Simulation summary

formula  symmetry  experiment  functional  ΔH_f [eV/atom]
CdSiP2  I-42d  formation enthalpy -108.8 kJ/mol  HSE06  -0.28